Computed values

With binary-encounter-Bethe (BEB) theory on G0W0 levels//ωB97X-D3(BJ), we obtain for gaseous ZrCl2(NH2)2 (name: diamidodichlorozirconium) (remark: not checked against measurements) a peak electron-impact TICS of 17.2 Å² and a peak position of the electron-impact ionization cross section of 72 eV.